First-principles data

| formula | symmetry | measured | functional | density [g/cm³] | energy above competing phases [meV/atom] | cohesive energy [eV/atom] | states at Fermi level [per eV per atom] |
|---|---|---|---|---|---|---|---|
| AuCd | P6/mmm | AuCd (trigonal, P31m): density = 14.02 g/cm³ (298 K, X-ray density, X-ray diffraction) | r2SCAN | 11.61 | 48 | 2.41 | 0.35 |